First-principles data

formula; symmetry; measured; method; result
InScTe2; R-3m; -; DFT-r2SCAN; volume 30.8 Å³ per atom
Hf4ZrN4; I4/m; -; r²SCAN+rVV10; volume 12.9 Å³ per atom
Ti8Sb; I4/mmm; -; DFT-r2SCAN; "D_calc 5.29 g/cm³; energy above the convex hull of competing phases 45 meV/atom; cohesive energy Ec 4.60 eV atom⁻¹; DOS at EF 1.11 per eV per atom"
CdAg2GeS4; Pmn21; "CdAg2GeS4 (orthorhombic): band gap = 2.32 eV; CdAg2GeS4 (orthorhombic, Pna2_1, Pna21): band gap = 2.32 eV"; DFT-HSE06; "theoretical direct gap Eg^dir 1.76 eV; theoretical energy gap including spin-orbit interaction 1.75 eV"